DFT results

Within r²SCAN+rVV10, KSc4Zr4Nb2C9F2 (space group R-3m) is found to have an incompressibility of 171 GPa.

Within r2SCAN, MgCuGa2(103) surface (space group P4/mmm) is found to have a vacuum work function of 4.14 eV.

TaN (space group Amm2) was studied in r2SCAN, where its magnetic moment equals 0.00 μB/atom.

Within r2SCAN, cubic NiP2 (space group Pa-3) is found to have a calculated density of 4.98 g/cm³, an energy above the convex hull of competing phases of 10 meV per atom, an energy of cohesion of 4.23 eV per atom and a density of states at the Fermi energy of 0.06 per eV per atom. In the lab, it shows a density of 4.7 g/cm³ (pyrite).